First-principles data

In substituting for Si in plane 3 (site 1, 4 Si neighbors) at the a-Ti0.50Si0.50/Si interface, sample 1 / PET-MAD (a learned potential, unrelaxed) / segregation energy with respect to a bulk site: -0.501 eV
W Σ13(510) GB with interstitial H (site 1) and substitutional S (expanded site) / PET-MAD (a learned potential) / ΔE_seg per defect: -1.44 eV / volume expansion per unit boundary area: 1.23 Å
Ru (11-23) GB with interstitial S (site 2) and a host vacancy (loose site) / PET-MAD (a learned potential) / ΔE_seg per defect: -2.08 eV / γ_GB: 0.519 J/m^2 / volume expansion per unit boundary area: 0.634 Å
B-doped a-Ti0.33(Si,Ge)0.67/Si0.5Ge0.5 interface (sample 3, dopant on Si site 2 of the film, next to 2 Ti, 3 Ge and 1 Si) / a tunnelling model on HSE06 + spin-orbit coupling / base-10 logarithm of the contact resistivity in Ω·cm²: -8.87
P hopping along Si⁰-Si¹⁺-O at a thick Si(001)/SiO2 interface, model D (entry 38: Si-Si 2.33 Å, Si-O-Si 145°) at -3.0% strain / PET-MAD (a learned potential) / form. energy w.r.t. the atom in c-Si: 3.18 eV / energy change ΔE of the diffusion jump: -0.309 eV
As for Si in plane 4 (site 4, with 4 Si as neighbours) at a contact of amorphous Ti0.50Si0.50 on Si, sample 9 / HSE06 + spin-orbit coupling / segregation energy with respect to a bulk site: -0.134 eV / change in n-type Schottky barrier height: -0.365 eV
As_Si defect coordinated to 2 Ge and 2 Si at site 1 in plane 1 of Si0.5Ge0.5/a-Ti0.33(Si,Ge)0.67 junction sample 2 / r²SCAN / dopant-induced volume change: 2.00 Å^3 / energy retained once the dopant has been removed: 0.00072 eV / magnitude of the volume change remaining once the dopant is removed: 0.11 Å^3
Σ3(112) boundary in molybdenum with one atom removed from the tightest site per 2-fold cell / r²SCAN (CP2K, on a learned potential's structure) / GB resistance-area product (RA): 0.848 fΩ m²